Computed values

According to r2SCAN+rVV10, P-1 Nb2Se9(001) on I-42d MgGeAs2(001) has a work of separation of 1.14 J/m², a shortest distance across of 2.36 Å and an interface dipole of 0.73 eV. At the r2SCAN with hybrid band edges level, a film of amorphous Sc0.8Nb0.2O1.7 on 4H-SiC (remark: a learned potential made the glass; this method failed a lab check: barrier for electrons) shows an electron barrier of 0.154 eV. According to r2SCAN+rVV10, Co(0001) deposited on BiOCl(001) (remark: this method failed a lab check: a work of adhesion's change between two substrates) has a work of separation of 0.46 J/m², a work of adhesion (at most twice the metal's surface energy) of 0.46 J/m² and a contact angle of 145 degrees. According to hybrid DFT (HSE06), I-42d CdSnAs2(110) on I-42d CuGaTe2(110) (remark: not checked against measurements) has a valence offset (film less substrate) of -0.18 eV and a conduction offset (film less substrate) of -1.20 eV. According to r2SCAN+rVV10, Mo(110) deposited on RuSi(110) has a work of separation of 4.40 J/m², a work of adhesion (at most twice the metal's surface energy) of 4.40 J/m², a contact angle of 72 degrees and a spacing of 2.21 Å. At the r2SCAN+rVV10 level, orthorhombic MoO3(100) covered by hexagonal WN(10-10) (remark: this method failed a lab check: work of separation) shows a work of separation of 0.32 J/m². According to dielectric-dependent PBE0, amorphous Y0.9Al0.1O1.5 on InGaAs2 (remark: a learned potential made the glass; this method failed its lab check) has a calculated insulator gap of 5.844 eV. According to dielectric-dependent PBE0, amorphous Si0.7Ti0.3O2 on SiGe3 (remark: a learned potential made the glass; this method failed its lab check) has a calculated insulator gap of 7.212 eV. According to r2SCAN+rVV10 with HSE06 band edges, the tetragonal WSi2(001)/rhombohedral CuRhO2(10-14) interface (remark: this method failed a lab check: a barrier's change between two metals on one substrate) has an electron barrier of 1.04 eV and a hole barrier of 1.25 eV. According to r2SCAN+rVV10, Pt3Sn(111) deposited on V2O5(001) has a spacing of 1.92 Å. At the r2SCAN+rVV10 level, tetragonal Bi2O2Te(103) covered by cubic NiAl(110) (remark: this method failed a lab check: work of separation) shows a work of separation of 1.38 J/m². At the a dielectric-dependent hybrid with spin–orbit coupling level, the K0.5Na0.5Ta0.75Nb0.25O3/Pb0.5Ba0.5TiO3 heterojunction, strained to SrTiO3 (001) shows a hole barrier from the first layer into the second of -1.200 eV, a calculated first layer's gap of 3.713 eV and a calculated second layer's gap of 2.465 eV. According to r2SCAN+rVV10, rhombohedral InSe(0001) covered by orthorhombic TaVO5(010) has a work of separation of 0.18 J/m², a shortest distance across of 3.10 Å and an interface dipole of 0.51 eV. At the DFT (r2SCAN) level, the BP(001)–ZrNi2Ga interface shows an interface energy of 0.65 J/m². At the DFT (r2SCAN) level, TaSi2 on Si(001), with segregated Te shows an interface energy of 1.64 J/m². At the r2SCAN with hybrid band edges level, amorphous Mg0.8Al0.2O1.1 on Si (remark: a learned potential made the glass; this method failed its lab check) shows an electron barrier of 1.665 eV and a hole barrier of 3.286 eV. At the HSE06 with spin–orbit coupling level, In0.125Al0.1875Ga0.6875N/In0.1875Al0.0625Ga0.75N on ZnO(0001) shows an electron barrier from the first layer into the second of -0.234 eV, a calculated first layer's gap of 2.900 eV and a calculated second layer's gap of 2.619 eV. At the r2SCAN+rVV10 level, I-42d AgInSe2(110) on Fm-3m Na2Se(110) shows a work of separation of 0.59 J/m², a shortest distance across of 2.63 Å and an interface dipole of 1.29 eV. According to r2SCAN+rVV10, single-layer α-In2Se3 (octahedral In down) on a Zr(0001) electrode (remark: the sheet didn't stay whole) has a unrelaxed work of separation of 6.028 J/m², a spacing of 1.922 Å, a work function of the contact of 4.364 eV and a change of vacuum level on adding the sheet of 0.471 eV. At the r2SCAN+rVV10 level, tetragonal ZnGa2Te4(100) covered by cubic SrHg(100) (remark: this method failed a lab check: work of separation) shows a work of separation of 1.14 J/m². At the r2SCAN with HSE06 band edges level, K on diamond(001) (remark: this method failed its lab check) shows an electron barrier of 3.93 eV and a hole barrier of 1.37 eV. At the r2SCAN+rVV10 with HSE06 band edges level, the fluorite-type NiSi2(111)/rhombohedral InGaZnO4(11-20) interface (remark: this method failed a lab check: a barrier's change between two metals on one substrate) shows an electron barrier of -0.13 eV and a hole barrier of 3.12 eV. According to r2SCAN with hybrid band edges, a film of amorphous Sc0.7Ca0.3O1.35 on Si (remark: a learned potential made the glass; this method failed its lab check) has an electron barrier of 1.693 eV and a hole barrier of 2.948 eV. At the hybrid DFT (HSE06) level, bismuth replacing silicon at the interface of C54 TiSi2(010) on Si(001) (1.35 x 10^14 cm^-2) (remark: the contact is strongly strained; an idealized interface; the same calculation in r2SCAN failed its lab check) shows an energy relative to the main interface site (in place of Si, in the interior of Si) of 1.29 eV, an energy relative to the main interface site (in place of Si, in the third atomic layer of Si) of 0.21 eV, an energy relative to the main interface site (in place of Si, in the second atomic layer of Si) of 0.00 eV and an energy relative to the main interface site (in place of Si, in the interior of C54-TiSi2) of 1.22 eV.